## tetragonal (P4mm) BaTiO3(001) sandwiched between short-circuited Pt(001) electrodes, 17 cation planes thick, ending in BaO, at -3% biaxial strain, fcc Pt strained to fit the film, abrupt single-domain model, planes counted from the interface that the polarization points away from
r2SCAN+rVV10 results
remark: not checked against measurements
layer-resolved out-of-plane cation–anion polar shift (cation layer 13): 0.26 Å
layer-resolved out-of-plane cation–anion polar shift (cation layer 14): 0.25 Å
layer-resolved out-of-plane cation–anion polar shift (cation layer 15): 0.27 Å
layer-resolved out-of-plane cation–anion polar shift (cation layer 16): 0.24 Å
layer-resolved out-of-plane cation–anion polar shift (cation layer 17): 0.34 Å

## a shorted capacitor of tetragonal (P4mm) PbZr0.5Ti0.5O3 (001) between Rh-ended RhAl(001) electrodes, 16 cation planes thick, ending in (Zr,Ti)O2 below and PbO above, ordered alloy, CsCl-type RhAl strained to fit the film, abrupt single-domain model, polarized toward the top interface, planes counted from the interface that the polarization points away from
r2SCAN+rVV10 results
remark: not checked against measurements; the electrode is strained by up to 5.2%
layer-resolved out-of-plane cation–anion polar shift (cation layer 13): 0.35 Å
layer-resolved out-of-plane cation–anion polar shift (cation layer 14): 0.45 Å
layer-resolved out-of-plane cation–anion polar shift (cation layer 15): 0.36 Å
layer-resolved out-of-plane cation–anion polar shift (cation layer 16): 0.44 Å